Computed values

Formula, Symmetry, System, Functional, Result
VZnGa2, P4/mmm, no spin, r2SCAN+rVV10, formation energy -0.13 eV/atom
delafossite InCuO2, -, -, DD-r2SCANH with spin-orbit coupling, excess of the least direct gap over the band gap by DD-r2SCANH 0.93 eV